Simulation summary

## monoclinic HfO<sub>2</sub>, interstitial cobalt, net spin 2 μB at charge +1 and 1 μB at charge 0, in a metastable form at charge 0
r2SCAN results
remark: the host also self-traps holes; such energies were too low in their lab check
vertical luminescence energy for valence-band hole capture, initial defect charge 0: 2.65 eV
optical ionization energy (vertical) for hole detrapping from charge +1: 4.58 eV